Calculated properties

Within HSE06, the Na_Zn–S_O pair in zincite (ZnO) (charge 0, spin 1/2, about C3v symmetry, nucleus: Zn with 3 O at 1.93 to 1.96 Å and 1 S at 2.28 Å, 2.28 Å from the atom with the most spin, mean of 3 alike) (remark: this charge is never the stable one) is found to have a quadrupole coupling eQVzz/h of ⁶⁷Zn of 20.5 MHz, a field-gradient asymmetry η of 0.59, a net spin on the atom (in its Voronoi cell) of 0.009 electrons, a net s spin on the atom (in its PAW sphere) of -0.003 electrons, a net p spin on the atom (in its PAW sphere) of -0.002 electrons and a net d spin on the atom (in its PAW sphere) of 0.011 electrons. Within HSE06, the Zn_Al–Zn_Al pair in sapphire (Al2O3) (charge -1, spin 1/2, about C1 symmetry, nucleus: Zn with 6 O at 1.93 to 2.16 Å, part of the defect, 1.96 Å from the atom with the most spin) (remark: HSE06, which gave the structure, may spread the hole too far) is found to have a quadrupole coupling eQVzz/h of ⁶⁷Zn of 16.6 MHz, a field-gradient asymmetry η of 0.73, a net spin on the atom (in its Voronoi cell) of 0.041 electrons, a net s spin on the atom (in its PAW sphere) of -0.007 electrons and a net d spin on the atom (in its PAW sphere) of 0.050 electrons. Li on Zn's site next to W on In's site in InGaZnO4 (P2/m) (Ga and Zn ordered in rows, charge 0, spin 1, on the In site with 6 O at a mean 2.19 Å, about C1 symmetry, nucleus: Zn with 4 O at 1.96 to 2.03 Å, 3.55 Å from the atom with the most spin) was studied in PBEsol on HSE06 geometries (remark: sensitive to the k-mesh), where its quadrupole coupling eQVzz/h of ⁶⁷Zn equals 6.79 MHz and its net spin on the atom (in its Voronoi cell) equals 0.004 electrons.